Simulation summary

At the HSE06 level, Cu15 Ge8 Mg8 Nb1 Te32 (I-4, #82) shows a calculated band gap of 0.00 eV.
According to r2SCAN, the CrB-type vanadium monoboride (131) surface has a surface energy of 3.92 J/m2.
At the r2SCAN+rVV10 level, the Be1 O32 Pb7 Ti12 (001) surface (Cm, #8) shows a surface energy of 0.27 J/m2.
According to r2SCAN, Gd2 Ir1 Mg1 O6 (P21/c, #14) has a volume of 11.7 Å³/atom.